orthorhombic-phase Hf₀.₅Zr₀.₅O₂ with TiN(111) top and bottom electrodes and 5.6 O atoms added per nm², Hf atom (bonded to 1 N at 2.01 Å and 6 O at 2.10 to 2.38 Å; bonded to the added N; 2.9 Å into the orthorhombic Hf0.5Zr0.5O2 from the electrode's outer plane that the polarization points towards) at N on O's site (4.0 Å into the orthorhombic Hf0.5Zr0.5O2 from the electrode's outer plane that the polarization points towards) in a stack / PBEsol ΔSCF on r2SCAN geometries (remark: atoms' shifts narrowly missed their lab check; one small model of the interface; the oxide has a head-to-head domain wall; a final state screened by an electron from the metal, up to 1 eV under the poorly screened one; the oxide's binding energies are probably too high) / Hf 4f BE shift vs. HfF₄(g) (solid from EF, gas from E_vac) -8.28 eV